Calculated properties

According to MACE-MPA-0 (machine-learned potential), Pt4CuAg [I-4m2] has an energy of mixing ΔE<sub>mix</sub> (reference states: Pt<sub>2</sub>Ag and Pt<sub>2</sub>Cu, both in space group Fd-3m) of 4.629 meV atom⁻¹.